Computed values

Task: estimate the r2SCAN result for a nitrogen dangling bond with two Al neighbours and one Ga neighbour plus an added F atom, near the interface of SiO2 grown on the polar faces of Al0.25Ga0.75N (1.0 Å into the Al0.25Ga0.75N from interface 2, the N face, (000-1), of Al0.25Ga0.75N against SiO2) (remark: one site in one model; the site was built around H, so may be tight; a lower structure may be missing; not checked against measurements).
Answer: fluorine binding energy relative to the interstitial 4.8 Å inside Al0.25Ga0.75N, with the Fermi level at the valence band maximum of Al0.25Ga0.75N (positive if bound) 2.15 eV